Simulation summary

With GGA-PBEsol, we obtain for the Cd4S3Te/Ga3InAs3Sb heterostructure with a cation-first interface and −1.5% strain in Ga3InAs3Sb an absolute value of the barrier strain of 3.34 %.
Calculations on Y2Ru (I4/mcm) with GGA-PBE yield a volume of 24.5 Å³/atom.
Calculations on the −1.5% strained Pt3In/Re(0001) surface at 250 °C with VASP (RPBE) yield a minimum site-exchange energy with the second layer of 1.05 eV, an energy of CO adsorption of -0.620 eV, a M–CO stretching frequency of atop CO of 428 cm-1 and a C–O stretching wavenumber of CO adsorbed at a top site of 2048 cm-1.
Calculations on MgHgO2 (R-3m) with DD-r2SCANH with spin-orbit coupling yield an excess of the smallest direct bandgap over the fundamental bandgap at the DD-r2SCANH level of 0.53 eV.
With GGA-PBE, we obtain for Ba2Rh (Fm-3m) a crystal density of 5.79 g cm⁻³, an energy relative to competing phases of -38 meV/atom, a cohesion energy of 3.30 eV/atom and a total DOS at the Fermi energy of 1.03 per eV per atom.
With our DFT code (PBEsol), we obtain for Si: the Si(001) surface with 1 Ge and 3 H added, structure 62e422 a ΔE vs. initial structure of 0.07 eV.
With r²SCAN, we obtain for NdNiIn2 (Cmcm, #63) a formation energy from the elements of -0.52 eV/atom.
With r²SCAN, we obtain for IrSi2 (Cmce, #64) a volume of 14.7 Å³/atom.
With r2SCAN+rVV10, we obtain for LiGaI2 (I4_1/amd, #141) a volume of 31.0 Å³/atom.
Calculations on a crystal of GaSb grown at anion share 0.9 and a temperature of 695 °C, with beryllium doping of 10^19.8 per cm³ with VASP (PBEsol with hybrid band edges) yield a base-10 logarithm of the hole concentration per cm³ of 19.80, an acceptor energy level of 0.0101 eV and a chemical-potential supersaturation of -0.142 eV.
Calculations on CdZn26S27 (F-43m, #216) with r²SCAN yield a formation energy from the elements of -0.97 eV/atom.
Calculations on GaSb, doped with 10^19.6 cm⁻³ Zn and 10^18.3 cm⁻³ Se, grown at 400 °C with anion share 0 with VASP (PBEsol with hybrid band edges) yield a base-10 logarithm of the hole concentration per cm³ of 19.58, a base-10 logarithm of the compensating charge per cubic centimeter of 17.59, a solid solubility as log10(atoms/cm³) of 19.09 and a chemical-potential supersaturation of 0.0110 eV.
With GGA-PBE, we obtain for the WPt(001) surface (P4/mmm, #123) a surface energy σ of 2.47 J/m2.
With r²SCAN, we obtain for Ba5B2O2N4 (I4/mmm) a volume of 21.2 Å³/atom.
With r²SCAN, we obtain for IrPt3Al4H (R3, #146) (spin polarisation off) a formation energy from the elements of -0.83 eV/atom.
Calculations on Pd2PtSn3 (P6_3/mmc, #194) with r²SCAN yield a crystal density of 10.47 g cm⁻³, an energy relative to competing phases of 5 meV/atom, a cohesion energy of 4.48 eV/atom and a total DOS at the Fermi energy of 0.39 per eV per atom.
Calculations on PdS6Cl2 (P2_1/c, #14) with vdW-DF3-opt2 yield a volume of 27.4 Å³/atom.
With VASP (PBE-MBD), we obtain for SiH2BrI as modeled an E_lat of 46.3 kJ mol⁻¹ and a molar volume V/n of 74.0 cm³/mol.
With HSE (33% exchange) with PBEsol spin-orbit shift, we obtain for ZnTe grown at 1000 °C with anion share 0.5, incorporating 10% CdTe and 10^19.29 arsenic atoms per cm³ an acceptor energy level of 0.0515 eV.
Calculations on the (110) surface of AcCuAlSi2 (I4mm) with r²SCAN yield a work function φ of 4.16 eV.
With r²SCAN, we obtain for YRuAl (Cmcm, #63) a magnetic moment of 0.00 μB/atom.
Calculations on BaPdAl (Cmcm, #63) with r²SCAN yield a formation energy from the elements of -0.56 eV/atom.
With band-to-band tunnelling in the simulated diode, from HSE06-matched PBE bands, we obtain for Ga4As3P with a thickness of 0.5 µm and a doping concentration of 1 × 10¹⁵ cm⁻³ a log10 of the tunneling current density at breakdown of -17.1 A/cm².
Calculations on Rb26Si6O25 (P-3, #147) with r²SCAN yield a magnetic moment of 0.00 μB/atom.
With VASP and PySCF (embedded CASSCF), we obtain for Mo³⁺:Cs2LiInCl6 (p = 3 GPa) a ²E energy of 1.719 eV, a Stokes shift ΔES(⁴T_2) of 0.531 eV and an emission energy of 1.719 eV.
Calculations on CaBeSi (P4/nmm, #129) with r2SCAN+rVV10 yield a volume of 18.0 Å³/atom.
Calculations on K2Zn2BeO4 (Cc) with r²SCAN yield a formation energy from the elements of -1.85 eV/atom.
With r2SCAN+rVV10, we obtain for Rb3ScAs2 (Ibam, #72) a formation energy from the elements of -0.85 eV/atom.
With r²SCAN, we obtain for ThGe(PO4)2 (P-1, #2) a crystal density of 5.35 g cm⁻³, an energy relative to competing phases of 24 meV/atom and a cohesion energy of 5.97 eV/atom.
With our DFT code (r2SCAN), we obtain for aluminum-doped 4H-SiC with a doping concentration of 10^18.4 cm⁻³, grown at 1625 °C and anion share 0.2 a base-10 logarithm of the hole concentration per cm³ of 17.75, a base-10 logarithm of the compensating charge per cubic centimeter of 12.52 and a chemical-potential supersaturation of -1.07 eV.
With r²SCAN, we obtain for InAl3N4 (Pm) a formation energy from the elements of -1.21 eV/atom.
Calculations on CaBe2N2 (I4/mcm) with HSE yield a computed VBM–CBM gap of 3.68 eV.